- ordered Hf0.5Ti0.5VO4 (space group P1, triclinic): SCAN highest spin magnetic moment among all atomic sites 1.048 Bohr magnetons
- HgZnSSe (space group P3m1): DFT-PBE B0 53 GPa